metathesis reaction WF₆ + AlCl₃ → WClF₅ + AlCl₂F in the gas phase / PBE0-D3(BJ)//ωB97X-D3(BJ) (remark: not checked against measurements) / ΔH of reaction at 298 K: 14.3 kJ mol⁻¹
gas-phase reaction AlH2(EtCp) → AlH(EtCp) + H / PBE0-D3(BJ) (remark: not checked against measurements) / molar reaction enthalpy at 298 K: 316.2 kJ mol⁻¹ / reaction entropy at 298 K and 1 bar: 114 J/(mol K)
gas-phase reaction between OsO₄ and H₂ yielding the addition product OsH(O)₃(OH) / ωB97M-V//ωB97X-D3(BJ) (remark: not checked against measurements; a species has a lower, rearranged form) / ΔH of reaction at 298 K: 55.2 kJ mol⁻¹ / ΔGr at 1 bar and 100 °C: 92.0 kJ mol⁻¹ / ΔGr at 1 bar and 200 °C: 102.3 kJ mol⁻¹ / ΔGr at 1 bar and 300 °C: 112.8 kJ mol⁻¹ / ΔGr at 1 bar and 400 °C: 123.4 kJ mol⁻¹
gas-phase abstraction Al(CH3CH(CH3)O)(CH3)2 + CH3 → Al(CH3CH(CH2)O)(CH3)2 + CH4 / CCSD(T)//ωB97X-D3(BJ) / ΔH of reaction at 298 K: -6.3 kJ mol⁻¹
gas-phase reaction TaH3Cp2 → TaHCp2 + H2 / r²SCAN-D4//PBE0-D3(BJ) (remark: not checked against measurements) / molar reaction enthalpy at 298 K: 127.3 kJ mol⁻¹
the gas-phase reaction Co(tmeda)Cl2 → Co(CH3N(CH2)CH2CH2N(CH3)CH3)Cl + HCl, tmeda: tetramethylethylenediamine / PBE0-D3(BJ) (remark: not checked against measurements; a ground state's spin is unsure) / molar reaction enthalpy at 298 K: 261.2 kJ mol⁻¹ / reaction entropy at 298 K and 1 bar: 150 J/(mol K)
gas-phase reaction AsI3 + H2O → AsI2(OH) + HI / ωB97M(2)//PBE0-D3(BJ) (remark: not checked against measurements) / enthalpy change of the reaction at 298 K: 46.8 kJ mol⁻¹
the gas-phase reaction Al(N(CH3)2)Br2 → Al(N(CH3)2)Br + Br / ωB97M-V//PBE0-D3(BJ) (remark: not checked against measurements) / molar reaction enthalpy at 298 K: 424.4 kJ mol⁻¹
gas-phase reaction FeCp2 + NH3 → FeCp(NH2) + CpH / ωB97M(2)//PBE0-D3(BJ) (remark: not checked against measurements; far from the other functionals) / enthalpy change of the reaction at 298 K: 360.9 kJ mol⁻¹
gas-phase reaction SnMe3(NHMe) → SnHMe3 + HN=CH2 / PBE0-D3(BJ) (remark: not checked against measurements) / enthalpy change of the reaction at 298 K: 113.3 kJ mol⁻¹ / reaction entropy at 298 K and 1 bar: 141 J/(mol K)
the gas-phase reaction Ru(EtCp)2 + H2 → Ru(EtCp)H + EtCpH / PBE0-D3(BJ) (remark: not checked against measurements) / enthalpy change of the reaction at 298 K: 354.1 kJ mol⁻¹ / reaction entropy at 298 K and 1 bar: 105 J/(mol K)
gas-phase reaction CH3CH(CH3)CH(CH3)CH3 → CH3CH(CH3)CHCH3 + CH3 / r²SCAN+rVV10//PBE0-D3(BJ) (remark: not checked against measurements) / molar reaction enthalpy at 298 K: 324.7 kJ mol⁻¹